Crystal; System; Theory; Remark; Mo solute magnetic moment [μB]
molybdenum at a Σ5 coincidence-site-lattice symmetric tilt boundary in fcc Cu, (310) plane and [001] tilt axis; substituting for Cu, 1.24 solute atoms per nm²; LDA; the functionals differ on the solute's moment; 0.00